DFT results

Crystal  Case  Theory  Remark  Result
IrF6* + Si* → IrF5* + SiF* on Ir(211) (3.7 Si/nm² precoverage)  1.09 nm² surface supercell  harmonic transition-state theory on rev-vdW-DF2  this method missed its lab check on clean surfaces' barriers; it may split as it lands; only an estimate, as no saddle converged; may be too fast, as any rise to the separated fragments isn't counted  log10(kf/s⁻¹) at 200 °C, per site at unit coverages 6.6; log10(kf/s⁻¹) at 300 °C, per site at unit coverages 7.6; log10(kf/s⁻¹) at 400 °C, per site at unit coverages 8.3
SiBr2I* → SiBr2* + I* on the Sc/Si-terminated ScSi(010) surface (lattice constants c < a < b)  -  harmonic transition-state theory on RPBE//rev-vdW-DF2  the saddle is mainly another motion than the bond's breaking; further bonds break past the saddle  200 °C forward rate constant, log10(k/s⁻¹) 11.1; 300 °C forward rate constant, log10(k/s⁻¹) 11.4; 400 °C forward rate constant, log10(k/s⁻¹) 11.6; log10 of the site-normalized backward rate constant in s⁻¹ at unit coverages, 300 °C 0.0
H2O* + Cl* -> HCl* + OH* on Si/Ti-terminated Ti5Si3 (0001)  -  harmonic transition-state theory on rev-vdW-DF2  this method missed its lab check on barriers; the program warned about an electronic state  log10(kf/s⁻¹) at 200 °C, per site at unit coverages 0.4; log10(kf/s⁻¹) at 300 °C, per site at unit coverages 2.6; log10(kf/s⁻¹) at 400 °C, per site at unit coverages 4.1; log10 of the site-normalized backward rate constant in s⁻¹ at unit coverages, 300 °C 9.1
elementary step AlI2(ads) + CuI(ads) → AlI3(ads) + Cu(ads) on θ-CuAl2(101) (Al/Cu termination)  -  harmonic transition-state theory on optB88-vdW//rev-vdW-DF2  the same calculation in rev-vdW-DF2 missed its lab check on barriers; a lower path, on which other bonds change too, may exist; only an estimate, as no saddle converged  log10(kf/s⁻¹) at 200 °C, per site at unit coverages 8.4; log10(kf/s⁻¹) at 300 °C, per site at unit coverages 9.1; log10(kf/s⁻¹) at 400 °C, per site at unit coverages 9.6; log10 of the site-normalized backward rate constant in s⁻¹ at unit coverages, 300 °C 8.9
reaction EtCpH* → (EtCp)* + H* on Ni/Si-terminated NiSi(111) precovered with 1.9 (EtCp) per nm²  1.54 nm² cell, EtCpH: 1-ethylcyclopentadiene  harmonic transition-state theory on rev-vdW-DF2  this method missed its lab check on clean surfaces' barriers  200 °C forward rate constant, log10(k/s⁻¹) 9.2; 300 °C forward rate constant, log10(k/s⁻¹) 10.0; 400 °C forward rate constant, log10(k/s⁻¹) 10.6; log10 of the site-normalized backward rate constant in s⁻¹ at unit coverages, 300 °C 3.0
acac loss from adsorbed Rh(acac)(CO)2, giving Rh(CO)2* and acac*, over Rh(111) at a precoverage of 7.6 CO per nm²  1.57 nm² cell, acac: acetylacetonate  harmonic transition-state theory on rev-vdW-DF2  this method missed its lab check on clean surfaces' barriers; the barrier may be far too high, as the path may not begin at the reactant's lowest pose; the barrier may be far too high, as the top wasn't joined to the reactant; no saddle, as the path falls straight to the products; may be too fast, as any rise to the separated fragments isn't counted  200 °C forward rate constant, log10(k/s⁻¹) -2.1; 300 °C forward rate constant, log10(k/s⁻¹) 0.2; 400 °C forward rate constant, log10(k/s⁻¹) 1.9; log10 of the reactive sticking probability at 300 °C, assuming no blocking by the layer 0.0
reaction Ru(cyclo[C(CH(CH3)2)CHCHC(CH2)CHCH])(tmm)* → Ru(tmm)* + cyclo[C(CH(CH3)2)CHCHC(CH2)CHCH]* on Ru(0001)  tmm: trimethylenemethane  harmonic transition-state theory on r²SCAN+rVV10//rev-vdW-DF2  the same calculation in rev-vdW-DF2 missed its lab check on barriers; an adsorbate's ring lies on the surface, and has nearly left its metal; close to its periodic image, so may depend on the cell's size; the barrier may be too low, as DFT didn't follow the whole path  200 °C forward rate constant, log10(k/s⁻¹) 3.8; 300 °C forward rate constant, log10(k/s⁻¹) 5.3; 400 °C forward rate constant, log10(k/s⁻¹) 6.3
elementary step cyclo[CH2CH2CH2CH2CH]* → cyclo[CH2CH2CH2CHCH]* + H* on C54-type TiSi2(131) with mixed Si/Ti termination (lattice setting a < b < c)  -  harmonic transition-state theory on rev-vdW-DF2  this method missed its lab check on barriers  200 °C forward rate constant, log10(k/s⁻¹) 8.0; 300 °C forward rate constant, log10(k/s⁻¹) 9.1; 400 °C forward rate constant, log10(k/s⁻¹) 9.9; log10 of the site-normalized backward rate constant in s⁻¹ at unit coverages, 300 °C 10.1
the reaction Co(acac)3* → Co(acac)2* + acac* on Si-terminated CoSi2(111) precovered with 5.4 Cl per nm²  1.49 nm² cell, acac: acetylacetonate  harmonic transition-state theory on rev-vdW-DF2  this method missed its lab check on clean surfaces' barriers; the barrier may be far too high, as the path may not begin at the reactant's lowest pose; a lower path may have been missed; DFT didn't follow the whole path; may be too fast, as any rise to the separated fragments isn't counted  200 °C forward rate constant, log10(k/s⁻¹) 4.6; 300 °C forward rate constant, log10(k/s⁻¹) 6.2; 400 °C forward rate constant, log10(k/s⁻¹) 7.4; log10 of the reactive sticking probability at 300 °C, assuming no blocking by the layer -6.4
the reaction CH2CCHC* → CH2C* + CHC* on Al-terminated Ni2Al3(10-11)  -  harmonic transition-state theory on r²SCAN+rVV10//rev-vdW-DF2  the same calculation in rev-vdW-DF2 missed its lab check on barriers  200 °C forward rate constant, log10(k/s⁻¹) -3.9; 300 °C forward rate constant, log10(k/s⁻¹) -0.9; 400 °C forward rate constant, log10(k/s⁻¹) 1.3; log10 of the site-normalized backward rate constant in s⁻¹ at unit coverages, 300 °C -1.0
reaction SiH2I2* → SiH2I* + I* on Si-terminated tetragonal MoSi2(112) precovered with 3.6 (Cp) per nm²  1.65 nm² surface supercell  harmonic transition-state theory on r²SCAN+rVV10//rev-vdW-DF2  the same calculation in rev-vdW-DF2 missed its lab check on clean surfaces' barriers; the layer rearranges into a higher form than its reference, and a lower one may exist; the search may have missed a lower arrangement of the layer  200 °C forward rate constant, log10(k/s⁻¹) 1.1; 300 °C forward rate constant, log10(k/s⁻¹) 3.1; 400 °C forward rate constant, log10(k/s⁻¹) 4.4; log10 of the site-normalized backward rate constant in s⁻¹ at unit coverages, 300 °C 4.0; log10 of the reactive sticking probability at 300 °C, assuming no blocking by the layer -10.3
the reaction MoOCl3* → MoCl3* + O* on Mo(110) precovered with 3.6 C2H5 per nm²  1.12 nm² cell  harmonic transition-state theory on RPBE//rev-vdW-DF2  it may split as it lands; the layer rearranges into a higher form than its reference, and a lower one may exist; only an estimate, as no saddle converged; may be too fast, as any rise to the separated fragments isn't counted  200 °C forward rate constant, log10(k/s⁻¹) 8.0; 300 °C forward rate constant, log10(k/s⁻¹) 8.8; 400 °C forward rate constant, log10(k/s⁻¹) 9.3
dissociation of adsorbed Ta(CH3OH)(CH3O)2(NH2) to adsorbed Ta(CH3O)2(NH2) and CH3OH on N-terminated ε-TaN(10-11)  -  harmonic transition-state theory on rev-vdW-DF2  this method missed its lab check on barriers  200 °C forward rate constant, log10(k/s⁻¹) 11.8; 300 °C forward rate constant, log10(k/s⁻¹) 12.4; 400 °C forward rate constant, log10(k/s⁻¹) 12.9; log10 of the site-normalized backward rate constant in s⁻¹ at unit coverages, 300 °C 5.0
elementary step SiCl4* → SiCl3* + Cl* on the Si termination of Mo3Si(110) at 14.8 nm⁻² F precoverage  1.35 nm² surface supercell  harmonic transition-state theory on r²SCAN+rVV10//rev-vdW-DF2  the same calculation in rev-vdW-DF2 missed its lab check on clean surfaces' barriers; the surface itself rearranges; the layer has a lower arrangement that the search missed; the barrier may be too high, as the path starts above the reactants' lowest state; the layer rearranges into a higher form than its reference, and a lower one may exist; may include a further rebuilding of the surface; no saddle was found on the path  200 °C forward rate constant, log10(k/s⁻¹) -10.0; 300 °C forward rate constant, log10(k/s⁻¹) -6.0; 400 °C forward rate constant, log10(k/s⁻¹) -3.2
reaction NiCp(NO)* → Ni(cyclo[CCHCHCHCH])(NO)* + H* on Ni-terminated δ-Ni2Si(100) (axes b < a < c) precovered with 15.3 Si per nm²  1.05 nm² surface supercell  harmonic transition-state theory on RPBE//rev-vdW-DF2  a lower path, on which other bonds change too, may exist  200 °C forward rate constant, log10(k/s⁻¹) -12.4; 300 °C forward rate constant, log10(k/s⁻¹) -8.0; 400 °C forward rate constant, log10(k/s⁻¹) -4.9; log10 of the reaction probability per gas-surface collision at 300 °C -17.4
the reaction SiHF2* → SiF2* + H* on Si-terminated Mo5Si3(110)  -  harmonic transition-state theory on r²SCAN+rVV10//rev-vdW-DF2  the same calculation in rev-vdW-DF2 missed its lab check on barriers  200 °C forward rate constant, log10(k/s⁻¹) 4.7; 300 °C forward rate constant, log10(k/s⁻¹) 6.2; 400 °C forward rate constant, log10(k/s⁻¹) 7.3; log10 of the site-normalized backward rate constant in s⁻¹ at unit coverages, 300 °C 5.5
surface reaction Al(C2H5)Cl2* → Al(C2H5)Cl* + Cl* over η2-CuAl(001) (Al/Cu termination, b < c < a setting)  -  harmonic transition-state theory on RPBE//rev-vdW-DF2  -  200 °C forward rate constant, log10(k/s⁻¹) 7.8; 300 °C forward rate constant, log10(k/s⁻¹) 8.8; 400 °C forward rate constant, log10(k/s⁻¹) 9.5; log10 of the site-normalized backward rate constant in s⁻¹ at unit coverages, 300 °C 9.5; log10 of the reaction probability per gas-surface collision at 300 °C 0.0
reaction Ni(iPr-amd)* → Ni(CH3CH(CH3)NC(CH3)NC(CH3)CH3)* + H* on Al-terminated NiAl(100)  iPr-amd: N,N'-diisopropylacetamidinate  harmonic transition-state theory on RPBE//rev-vdW-DF2  the barrier may be too low, as DFT didn't follow the whole path  200 °C forward rate constant, log10(k/s⁻¹) 6.8; 300 °C forward rate constant, log10(k/s⁻¹) 7.9; 400 °C forward rate constant, log10(k/s⁻¹) 8.7; log10 of the site-normalized backward rate constant in s⁻¹ at unit coverages, 300 °C 0.8
bond scission of adsorbed CH3F that gives CH3* and F* on cobalt (0001)  -  harmonic transition-state theory on optB88-vdW//rev-vdW-DF2  the same calculation in rev-vdW-DF2 missed its lab check on barriers; the barrier may be too low, as DFT didn't follow the whole path  200 °C forward rate constant, log10(k/s⁻¹) 3.1; 300 °C forward rate constant, log10(k/s⁻¹) 4.9; 400 °C forward rate constant, log10(k/s⁻¹) 6.1; log10 of the site-normalized backward rate constant in s⁻¹ at unit coverages, 300 °C -3.9; log10 of the reaction probability per gas-surface collision at 300 °C -7.2
elementary step Al(CH3CH(CH2)CH3)2* + RuF5* → Al(CH3CH(CH2)CH3)2F* + RuF4* over RuAl(100) with Al termination  -  harmonic transition-state theory on rev-vdW-DF2  this method missed its lab check on barriers; a lower minimum lies just before the saddle; only an estimate, as no saddle converged  log10(kf/s⁻¹) at 200 °C, per site at unit coverages 10.7; log10(kf/s⁻¹) at 300 °C, per site at unit coverages 11.1; log10(kf/s⁻¹) at 400 °C, per site at unit coverages 11.4